First-principles data

formula & space group & case & functional & electron affinity [eV] \\
\hline
BaSrF2I2 & P21/m & (010) surface, 9.1 Å film & DFT-LDA & 2.1 \\